First-principles data

ordered Sn₀.₄Si₀.₆ in C2/m by r²SCAN => volume 25.3 Å³/atom